orthorhombic Mn₃WN₄ (No. 31); r²SCAN; energy gain of the lowest magnetic state found (collinear or noncollinear) over the trial's own order 0.0 meV per magnetic atom; energy lowering due to spin noncollinearity with the structure frozen 0.0 meV per magnetic atom; energy gain of noncollinear order over the lowest collinear state 0.0 meV per magnetic atom; energy gain of noncoplanar order over the lowest coplanar or collinear state 0.0 meV per magnetic atom; energy of the FM state above the lowest magnetic order (collinear or noncollinear) 276 meV per magnetic atom; magnetization allowing for noncollinear spins 0.00 T